Computed values

DFT-PBEsol predicts that InCuSnBi [P3m1] has a volume of 24.4 Å³ per atom.

DFT-r2SCAN gives ScSn2BiO6 [#38] a density of states within about 0.2 eV of the Fermi level of 0.412 states/eV per atom.

rSCAN predicts that HfMoN2 [#174] has a density of states within about 0.4 eV of the Fermi level of 0.179 states/eV per atom.

CHGNet 0.3.0 (machine-learned potential) gives Ru5Pt3Ag2 [#65] (uniaxial strain ∥ [100]: +3%) (remark: doubtful: it relaxed to a cell whose proportions differ from the given one's by over 8%) a volume of 15.4 Å³ per atom.